Calculated properties

Sc2RePt3Si4 (P-4m2) was studied in HSE12, where its calculated band gap equals 0.00 eV.
Ta8V3CrIr4 (Pm-3m) was studied in PBEsol, where its calculated band gap equals 0.00 eV.
Within HSE06, C24H10F24N10Ir2 (P-1) is found to have a calculated band gap of 4.30 eV.
Within HSE06, NbPtS3Se (P3m1) is found to have a calculated band gap of 0.00 eV.
ScTl3C3 (P63/mmc) was studied in HSE06, where its calculated band gap equals 0.00 eV.
Within HISS+SOC, CSe2 (Cmce) is found to have a calculated band gap of 2.71 eV.
Pb7SiC4 (P3m1) was studied in MS-PBEl, where its calculated band gap equals 0.00 eV.
Within HSE06, GaAl4P4As (R3m) is found to have a calculated band gap of 2.10 eV.
Within HSE06, La3InO (Pm-3m) (on the lattice of Gd3InO) is found to have a calculated band gap of 0.00 eV. Experiment gives unstrained La3InO (perovskite, Pm-3m) a band gap of 0 eV (a metal, no gap).
cubic GeTe (Fm-3m) (at 2 GPa) was studied in HSE06, where its calculated band gap equals 0.36 eV. Experiment gives GeTe (R3m) at ambient pressure an optical gap of 0.5 eV.
TaWMo2S8 (Cm) ((100) in-plane biaxial strain of -3.6%) was studied in r2SCAN, where its calculated band gap equals 0.00 eV.
Bi3SbTe6 (R-3m) (ordered, space group R-3m, 17% unlike pairs) was studied in LDA, where its calculated band gap equals 0.32 eV.
Within HSE06, Ta2NbMo6 (C2/m) is found to have a calculated band gap of 0.00 eV.
SnPSe (Pnna) was studied in HSE06, where its calculated band gap equals 1.91 eV.
Within PBEsol, SrAuAs (P63/mmc) (lattice fixed to that of SrAuP) is found to have a calculated band gap of 0.00 eV.
Within HSE06, Ti6C3S2 (C2/m) (under biaxial strain of +2% in the (100) plane, other dimensions fixed) is found to have a calculated band gap of 0.00 eV.
PtAu5 (P-62m) was studied in HSE06, where its calculated band gap equals 0.00 eV.
Within r2SCAN, Ba2RhPdSn4 (Amm2) (+1.5% biaxial strain in the (100) plane) is found to have a calculated band gap of 0.00 eV.
Li2Nb2Se3S (P3m1) was studied in CAM-B3LYP, where its calculated band gap equals 3.29 eV.
In5AlP3Sb3 (Amm2) was studied in BEEF-vdW, where its calculated band gap equals 0.00 eV.
Within OFR2, Ge7Si2C3 (P3m1) is found to have a calculated band gap of 0.00 eV.
Na2PdO3 (C2/m) was studied in CAM-B3LYP, where its calculated band gap equals 5.92 eV.
Within r2SCAN, PdLi8 (I4/mmm) is found to have a calculated band gap of 0.00 eV.
Within LDA, L12 Pt3Ag (Pm-3m) (uniaxial strain ∥ [111]: +0.75%) is found to have a calculated band gap of 0.00 eV.